Q: What does GGA-PBE give for BaSi (Cmcm)?
A: The net spin moment is 0.0 μB/atom.

Task: estimate the r²SCAN+U result for La2MgMoO6 (P-1).
Answer: net spin moment 0.0 μB/atom

Q: What does r²SCAN+rVV10 give for NiCrS2 (R3m)?
A: The net spin moment is 0.5 μB/atom.

Task: estimate the r²SCAN result for Zr2Ni7 (C2/m).
Answer: net spin moment 0.0 μB/atom

Task: estimate the optB86b-vdW result for rhombohedral YOCl.
Answer: net spin moment 0.0 μB/atom

Q: What does r²SCAN+D4 give for ScI3 (R-3)?
A: The net spin moment is 0.0 μB/atom.

Q: What does r²SCAN+rVV10 give for Hf(HPO3)2 (P-3m1)?
A: The net spin moment is 0.0 μB/atom.

Task: estimate the r²SCAN+U+rVV10 result for WTe2Cl6 (P-1) (remark: the magnetic order is undecided).
Answer: net spin moment 0.0 μB/atom

Q: What does vdW-DF-cx give for ZnPdO3 (R-3)?
A: The net spin moment is 0.0 μB/atom.

Q: What does r²SCANh give for LiZnGa3P4 (P-43m)?
A: The net spin moment is 0.0 μB/atom.

Task: estimate the HSE06+D3 result for Hg3S2 (P3221).
Answer: net spin moment 0.0 μB/atom

Q: What does r²SCAN+rVV10 give for MgIn2Te4 (I-4)?
A: The net spin moment is 0.0 μB/atom.

Task: estimate the r²SCAN+U+rVV10 result for LiMnRuBr6 (P2/m).
Answer: net spin moment 0.4 μB/atom

Q: What does r²SCAN give for Sr2P2PoS5 (P-1)?
A: The net spin moment is 0.0 μB/atom.

Task: estimate the r²SCAN+rVV10 result for Tl4BaTe3 (I4/mcm).
Answer: net spin moment 0.0 μB/atom

Q: What does GGA-PBE give for CsTlSe (C2/m)?
A: The net spin moment is 0.0 μB/atom.

Q: What does r²SCAN+D4 give for Hg3O2I (P-1)?
A: The net spin moment is 0.0 μB/atom.

Q: What does r²SCAN give for Cs2Ag2F9 (C2/m)?
A: The net spin moment is 0.0 μB/atom.

Task: estimate the r²SCAN+U result for SrCaVO4 (P4/nmm).
Answer: net spin moment 0.0 μB/atom

Task: estimate the GGA-PBE result for Er3Pd2ZnAl3 (P-62m) (remark: 4f moments left out).
Answer: net spin moment 0.0 μB/atom

Task: estimate the r²SCAN+U result for Cu3Fe4ThO12 (Im-3).
Answer: net spin moment 0.0 μB/atom

Q: What does r²SCAN give for Al17Mo4S32 (Cmm2) (remark: the magnetic order is undecided)?
A: The net spin moment is 0.0 μB/atom.

Task: estimate the r²SCAN+rVV10 result for Ti2N2IF (P21/m).
Answer: net spin moment 0.0 μB/atom

Q: What does r²SCAN give for ScMgIn (Cmmm)?
A: The net spin moment is 0.0 μB/atom.

Q: What does r²SCAN give for rock salt NpTe?
A: The net spin moment is 0.0 μB/atom.

Q: What does r²SCAN+rVV10 give for CdPdCl6 (C2)?
A: The net spin moment is 0.0 μB/atom.

Task: estimate the r²SCAN result for κ-Ga2O3 (Pna21).
Answer: net spin moment 0.0 μB/atom

Q: What does r²SCAN give for Ba3Cr3N8 (Cmm2)?
A: The net spin moment is 0.0 μB/atom.

Task: estimate the GGA-PBE result for V4Mo3Sn (Im-3m).
Answer: net spin moment 0.0 μB/atom

Task: estimate the r²SCAN+U result for OsVF6 (P-1).
Answer: net spin moment 0.1 μB/atom

Task: estimate the r²SCAN result for Mn2SbN3 (Cmc21).
Answer: net spin moment 0.0 μB/atom

Q: What does PBE0 give for MgO2 (Pa-3)?
A: The net spin moment is 0.0 μB/atom.